Computed values

formula; case; theory; remark; E_ads of the reactant prior to reaction (more negative = stronger binding) [eV]
InF3(01-12); "ligand transfer F* + AlCl(CH3)2 → CH3* + AlFCl(CH3), which hands CH3 to a top In atom (originally bonded to 6 F; already with 2 CH3 in place of as many F), 1.17 nm² cell"; ωB97M-V//r²SCAN+rVV10; not checked against measurements; -2.58